compound & case & method & remark & energy of the final state relative to the neutral passivated site alone and H2 in the gas [eV] \\
\hline
unsaturated Ga bond with As_2O back-bonds near the interface of Al2O3 on cation-terminated In0.5Ga0.5As(001) & 0.5 Å into the In0.5Ga0.5As from interface 2, the lower cation-terminated (001) face of In0.5Ga0.5As against Al2O3, total charge 0, reaction: among the atoms of Ga-H + H′2, a step that breaks In-H and H-H and forms Ga-H, In-O and H-H & r²SCAN+rVV10 & one path at one site in one model; not checked against measurements & 0.07 \\